Simulation summary

Mo(N(CH3)2) adsorbed on Si-terminated Mo3Si(110)
functional: optB88-vdW//rev-vdW-DF2
remark: the same calculation in rev-vdW-DF2 missed its lab check
ΔE_form (ref. Mo(s), CH4(g), NH3(g), H2(g)): 1.64 eV

4H-SiC, As_{Si}–V_{C} complex, 4H polytype, charge +2, spin 1/2, on the hexagonal site of C and the hexagonal site of Si, about C3v symmetry, nucleus: C with 4 Si at 1.88 to 1.89 Å, 4.78 Å from the atom with the most spin, mean of 3 alike
functional: r2SCAN on HSE06 geometries
remark: in a test radical the isotropic part was over 25% off the all-electron value
¹³C Fermi contact term a: 7.06 MHz
dipolar ¹³C hyperfine coupling constant T (A∥ = a_iso + 2T): 1.23 MHz

hexagonal Ru in P63/mmc, (0001) cleavage with B occupying interstitial sites on the fracture plane, 3.95 B per nm² or 1 per 4 primitive cells of the plane, neutral cell, cut between atomic planes 2.13 Å apart
functional: r2SCAN+rVV10 on r2SCAN geometries
remark: not checked against measurements
change in rigid work of separation per B atom relative to the pure crystal: -0.62 eV
σ_max of the rigid traction–separation curve (estimated at the r²SCAN peak position): 40.3 GPa
relative change in peak traction compared with the pure crystal, estimated at the r2SCAN peak opening: -4.1 %

bare Cu(111) surface, reaction [C5H7O2]* + Hf(OtBu)4 → OtBu* + [C5H7O2]Hf(OtBu)3* (Hf(OtBu)4 = tetrakis(tert-butoxo)hafnium) at a full inhibitor layer of acetylacetone (enol) (bound by Hacac → C5H7O2* + ½ H2; 2.7 per nm²), 1.48 nm² cell
functional: r2SCAN+rVV10
remark: not checked against measurements; from a constrained structure, not a true saddle
apparent barrier (transition state vs. separated reactants): 0.72 eV
energy barrier with respect to the adsorbed state: 1.48 eV

CH3N(C)CH3 adsorbed on the Al/Ni-terminated NiAl(110) surface
functional: rev-vdW-DF2
remark: this method missed its lab check
ΔEf (vs. CH4(g), NH3(g), H2(g)): 3.22 eV

loss of one O atom from adsorbed MoOBr3 to the Mo(111) surface, leaving MoBr3* and O*
functional: optB88-vdW//rev-vdW-DF2
remark: the same calculation in rev-vdW-DF2 missed its lab check; only an estimate, as no saddle converged; further bonds break past the saddle
activation energy from the adsorbed reactant: 0.11 eV

amorphous indium-gallium oxide (1:5 In:Ga), O atom (bonded to 2 In and 1 Ga; 3.55 Å from the defect) at interstitial H (charge +1; as a hydroxyl; nearest metals In at 2.4 Å, Ga at 2.5 Å, In at 2.6 Å, Ga at 3.0 Å and Ga at 3.4 Å)
functional: LAK on r2SCAN geometries
remark: such values missed their lab check; a learned potential made the glass
oxygen-17 quadrupolar coupling C_Q: 5.07 MHz

Ta + Au system (two neutral atoms in free space), lowest electronic state found, spin-unrestricted
functional: scalar-relativistic r2SCAN
number of unpaired electrons (nα − nβ) at r = 0.45 Å: 2
number of unpaired electrons (nα − nβ) at r = 0.5 Å: 2
number of unpaired electrons (nα − nβ) at r = 0.6 Å: 2
number of unpaired electrons (nα − nβ) at r = 0.7 Å: 2
number of unpaired electrons (nα − nβ) at r = 0.8 Å: 4
number of unpaired electrons (nα − nβ) at r = 0.9 Å: 4

single Pd atom on a freestanding h-BN sheet, one layer thick, with one B atom removed, where it lands
functional: r2SCAN+rVV10
remark: this method missed its lab check
distance from the sheet's mid-plane: 1.30 Å

Pca2_1 ZrO2:Ta with 12.5% Ta and 3.12% charge-compensating vacancies, both on the cation sublattice, stress-free, one quasi-random Zr27Ta4O64 cell, single domain, axis 1 the long one and 3 along the polarization as counted from fluorite
functional: r2SCAN+rVV10
remark: not checked against measurements
C11: 350 GPa
C22: 364 GPa
C33: 349 GPa
C23: 116 GPa
C13: 102 GPa
C12: 134 GPa

amorphous In-Ga-Zn-O (In:Ga:Zn = 1:3:2), Ga atom (bonded to 4 O at 1.79 to 1.84 Å), defect-free, quenched sample 5
functional: LAK on r2SCAN geometries
remark: such values missed their lab check; a learned potential made the glass
⁷¹Ga QCC (C_Q): 11.2 MHz

the reaction Si2Cl6* → 2 SiCl3* on Si-terminated NiSi2(111)
functional: harmonic transition-state theory on optB88-vdW//rev-vdW-DF2
remark: the same calculation in rev-vdW-DF2 missed its lab check on barriers; a lower path, on which other bonds change too, may exist; only an estimate, as no saddle converged
log10(k1/s⁻¹), forward step, T = 200 °C: 1.9
log10(k1/s⁻¹), forward step, T = 300 °C: 3.8
log10(k1/s⁻¹), forward step, T = 400 °C: 5.1
log10 of the reverse rate constant in s⁻¹ at 300 °C, per site at unit coverages: -8.4
log10 of the reactive uptake coefficient per gas-surface collision at T = 300 °C: -8.0

the gas-phase dissociative ionization e⁻ + YCl2(NHMe) → YCl2 + NHMe⁺ (rearranged) + 2 e⁻
functional: ωB97M-V//ωB97X-D3(BJ)
remark: not checked against measurements
thermochemical threshold at 0 K: 9.98 eV

the reaction SiCl* + H* → HCl* + Si* on Ir(111)
functional: r2SCAN+rVV10//rev-vdW-DF2
remark: the same calculation in rev-vdW-DF2 missed its lab check
transition-state energy relative to the separately adsorbed reactants: 2.12 eV

PH3 adsorbed on the Ni/Si-terminated NiSi(111) surface
functional: RPBE//rev-vdW-DF2
remark: the same calculation in rev-vdW-DF2 missed its lab check
ΔE_ads (negative for stable adsorption): -0.32 eV

amorphous SiO2 with 4.1×10¹⁴ OH/cm², reaction Mo(CO)6 → Mo(CO)5* + CO at a full inhibitor layer of HCOOH (bound by HCOOH + OH* → CHO2* + H2O; 4.1 per nm²), less one molecule per cell,, 1.45 nm² cell, gas at 10 Pa
functional: transition-state theory on ωB97M-V//r2SCAN+rVV10
remark: not checked against measurements; one patch of a glass that a learned potential made; the slab has a lower form; with estimated vibrations
log10 of the first-order rate constant for reaction of the adsorbed species, in s⁻¹, at 250 °C: -4.3

amorphous indium-gallium oxide (3:1 In:Ga), O atom (bonded to 3 In and 1 Ga; 3.53 Å from the defect) at an O vacancy (charge 0; the missing O was bonded to 3 In and 1 Ga; nearest metals Ga at 1.6 Å, In at 1.9 Å, In at 2.4 Å, In at 2.5 Å and In at 3.7 Å)
functional: LAK on r2SCAN geometries
remark: such values missed their lab check; a learned potential made the glass
oxygen-17 quadrupolar coupling C_Q: 1.94 MHz

gaseous SbH2Ph, name: dihydrido(phenyl)antimony
functional: ωB97X-D3(BJ)
Hirshfeld partial charge on antimony: 0.21 e
Hirshfeld charge on each terminal H atom bonded to the central Sb: -0.06 e
Hirshfeld charge on the phenyl ligand: -0.09 e

GaN (wurtzite), Zn content 33.3% and Nb content 16.7% of cation sites, stress-free, one quasi-random Ga24Zn16Nb8N48 cell, single domain
functional: PBEsol
remark: not checked against measurements
piezoelectric coefficient e33: 1.48 C m⁻²
piezoelectric coefficient e31: -0.44 C m⁻²
piezoelectric coefficient e15: -0.16 C m⁻²
e31,f piezoelectric coefficient of a substrate-clamped film: -1.07 C m⁻²

amorphous indium-gallium oxide (1:2 In:Ga), O atom (bonded to 1 In and 2 Ga; 3.57 Å from the defect) at interstitial H (charge -1; as a hydroxyl; nearest metals Ga at 2.4 Å, In at 2.5 Å, In at 2.8 Å, Ga at 2.9 Å and Ga at 3.0 Å)
functional: HSE06 on r2SCAN geometries
remark: such values missed their lab check; a learned potential made the glass; it may ionize in a larger cell; metals trap two of the electrons, and in HSE06 such forms are almost never as stable as charge +1
oxygen-17 quadrupolar coupling C_Q: -5.30 MHz

an isolated pair of neutral Cl and I atoms, lowest electronic state found, relative to the separate atoms
functional: scalar-relativistic LDA
remark: not checked against measurements
E_int at R = 1.2 Å: 72.64 eV
E_int at R = 1.3 Å: 47.32 eV
E_int at R = 1.4 Å: 29.82 eV
E_int at R = 1.5 Å: 17.96 eV
E_int at R = 1.6 Å: 10.02 eV
E_int at R = 1.8 Å: 1.382 eV

beta-Ga2O3 in C2/m, Ti on Ga's site next to a vacancy of Ga, charge 0, spin 1, on the Ga site with 4 O at a mean 1.84 Å and the Ga site with 4 O at a mean 1.84 Å, about C2h symmetry, nucleus: Ga with 4 O at 1.83 to 1.88 Å, 3.25 Å from the atom with the most spin, mean of 4 alike
functional: DD-PBE0 on HSE06 geometries
remark: the isotropic part lacks core polarization
isotropic hyperfine parameter a(⁶⁹Ga): -1.51 MHz
axial hyperfine coupling constant b of ⁶⁹Ga (with A∥ = a + 2b): 0.20 MHz

aqueous silicon oxynitride etch step in which water breaks the Si-O bond of the model cluster Si(NHSiH3)2(OH)-OSiH3 with the help of H3PO4, 3 further explicit waters, etchant at 1 mol/L, associative path
functional: ωB97M-V/SMD//B3LYP-D4
remark: this method missed its lab check
ΔG‡(25 °C, largest rise from reactants or any earlier minimum): 65.1 kJ mol⁻¹
common logarithm of the transition-state theory (TST) rate per bond per second in 1 molar etchant at 25 °C: 1.4
common logarithm of the per-bond second-order rate constant k2 in L mol⁻¹ s⁻¹ (Eyring theory, 25 °C, infinite dilution): 1.4

amorphous form of InGaZnO4, O atom (bonded to 1 In, 2 Ga and 1 Zn; 2.52 Å from the defect) at interstitial H (charge -1; as H on metal; nearest metals Ga at 1.8 Å, In at 2.0 Å, Zn at 2.3 Å, Ga at 2.9 Å and In at 3.2 Å)
functional: r2SCAN
remark: such values missed their lab check; a learned potential made the glass; usually not the lowest form at this charge; includes a lasting rearrangement of the glass; the sign means little, as η is near 1
oxygen-17 quadrupolar coupling C_Q: -1.21 MHz
EFG asymmetry parameter η: 0.93

gas-phase ligand-exchange intermediate (reactants TiCl4 + AlH(CH3)2, products TiHCl3 + Al(CH3)2Cl), singlet, with both the old and the new bonds
functional: ωB97X-D3(BJ)
Al-Cl bond distance (bond that forms during the reaction): 2.29 Å
Mayer bond order of the Al–Cl bond formed in the reaction: 0.57

a free-standing (101) film of 6 cation layers cut from polar orthorhombic (Pca21) HfO2, polar axis c, with 1 × (OH⁻ added on the positive face and H⁺ added on the negative face) per 36 Å² cell
functional: r2SCAN+rVV10
remark: not checked against measurements
cation interlayer relaxation Δd_1,2 vs. bulk (counted from the P+ surface): -9.9 %
cation interlayer relaxation Δd_2,3 vs. bulk (counted from the P+ surface): 2.0 %
cation interlayer relaxation Δd_3,4 vs. bulk (counted from the P+ surface): -1.0 %
cation interlayer relaxation Δd_4,5 vs. bulk (counted from the P+ surface): 5.3 %
cation interlayer relaxation Δd_5,6 vs. bulk (counted from the P+ surface): -11.3 %

V2AlC MAX phase, (10-11) top surface, current in that plane and perpendicular to [-12-10], single crystal with fully diffuse surfaces
functional: r2SCAN + a Boltzmann size-effect model
remark: not checked against measurements; its bulk resistivity comes from a calculation that missed its lab check
295 K resistivity of a 5 nm-thick film: 94.6 μΩ·cm
295 K resistivity of a 10 nm-thick film: 76.9 μΩ·cm
295 K resistivity of a 20 nm-thick film: 67.5 μΩ·cm

gaseous B(allyl)Me2⁺, doublet, cation of: (allyl)dimethylborane
functional: ωB97X-D3(BJ)
Hirshfeld partial charge on boron: 0.28 e
allyl ligand charge (Hirshfeld): 0.60 e
charge per CH3 ligand (Hirshfeld): 0.06 e
Hirshfeld spin density on B: 0.11
Hirshfeld spin population on the allyl ligand: 0.83
Hirshfeld fragment spin population per methyl ligand: 0.04

single Sb atom on freestanding InSe monolayer with one Se vacancy in the top Se layer, where it lands from above, in a periodic sheet of 63 atoms
functional: HSE06+rVV10 on r2SCAN+rVV10 geometries
energy of the highest occupied state referenced to the atom-side vacuum level: -6.24 eV
lowest unoccupied molecular orbital (LUMO) energy with respect to the vacuum on the atom's side of the sheet: -5.34 eV

rock-salt GaN doped with 29.2 at.% Sc (cation basis), stress-free, one quasi-random Ga34Sc14N48 cell
functional: LDA
remark: the same calculation in r2SCAN+rVV10 missed its lab check
energy difference from the wurtzite phase, E − E_wurtzite: 379.1 meV per formula unit

Mn at the coincidence interface of Ru(0001) with β-Si3N4(0001), most stable site, one solute atom per 1.58 nm², matched at 25:3 surface cells, rotated by 30°, Si3N4 strained by 2.6% and 2.6%
functional: r2SCAN
remark: an idealized interface, with no sites tried inside the Si3N4
closest Mn-N separation at the solute atom: 2.00 Å
closest Mn-Ru separation at the solute atom: 2.62 Å
Bader charge on the Mn solute atom: 0.91 e
Hirshfeld magnetic moment of the Mn solute: 3.53 μ_B
site volume of the Mn solute from Voronoi tessellation: 14.8 Å^3

reaction IrO(OH)(g) + e⁻ → IrO⁻(g) + OH(g)
functional: ωB97M-V//ωB97X-D3(BJ)
remark: not checked against measurements
thermochemical threshold at 0 K: 2.49 eV